DFT results

With CHGNet 0.3.0+D3(BJ) (machine-learned potential), we obtain for a two-dimensional structure of ordered GaTe0.5S0.5 [P-3m1] (1-layer-thick film) a cleavage energy of 0.41 J/m².

Calculations on a two-dimensional structure of ordered MoS0.6Se1.4 [Cm] (1-layer-thick film) with PET-OMAD-S+D3(BJ) (machine-learned potential) yield a cleavage energy of 0.85 J/m².